## 1T-titanium diselenide (P-3m1), under biaxial strain of -1.2% in the (0001) plane
PBE+D3(BJ) results
remark: without LO-TO splitting
highest-frequency Γ mode without LO–TO splitting: 320 cm-1